{"compound": "ordered PbS0.5Se0.5", "system": "isolated sheet", "method": "optB88-vdW", "remark": "doubtful", "ionization potential [eV]": 4.56}
{"compound": "Sb2Se2Te", "system": "isolated sheet, strained +0.8% along both in-plane axes", "method": "LDA", "hole mass (harmonic mean over directions) [m_e]": 0.453, "energy relative to the unstrained cell [meV/atom]": 0.965, "mean in-plane stress, positive in tension [N/m]": 0.734}